* ThCr2Si2-type BaRh2As2 (I4/mmm): r2SCAN meta-GGA formation energy per atom -0.94 eV atom⁻¹
* LaAgSi2 (Cmcm): r2SCAN meta-GGA net magnetic moment μ 0.00 μB/atom
* VSi2 (vanadium disilicide) (Fddd): r2SCAN meta-GGA formation energy per atom -0.44 eV atom⁻¹; vs observed: VSi2 (hexagonal, P6222): formation enthalpy -122.2 kJ/mol (298 K)
* Li4ScSeBr5 (C2/m): r2SCAN meta-GGA ρ 3.64 g/cm^3, energy relative to competing phases 58 meV per atom, cohesive energy 3.52 eV atom⁻¹
* Li2Rh2PdZn (P-6m2): DFT (PBEsol) 300 K nanowire resistivity for a square cross section 8 nm on a side 12.6 μΩ-cm
* Be2PdS3 (P-4m2): HSE06 hybrid DFT formation energy per atom -0.98 eV atom⁻¹
* K2Sn2Ge2O7 (P-3m1): r2SCAN meta-GGA ρ 4.30 g/cm^3, energy relative to competing phases -43 meV per atom, cohesive energy 4.58 eV atom⁻¹
* CaYMg2 (Fm-3m): r2SCAN meta-GGA K0 36 GPa, shear modulus μ 21 GPa, modulus of elasticity in tension 53 GPa